First-principles data

Calculations on Ti2PtPdSi2 (No. 31) with GGA-PBE yield a VRH shear modulus G of 92.02 GPa, a Hill-averaged Young's modulus of 235.4 GPa, a Hill-averaged Poisson ratio of 0.279, a longitudinal wave speed cL in a polycrystal of 5.981 km/s, a polycrystalline shear wave velocity of 3.311 km/s and a θD from elastic constants of 445.8 K.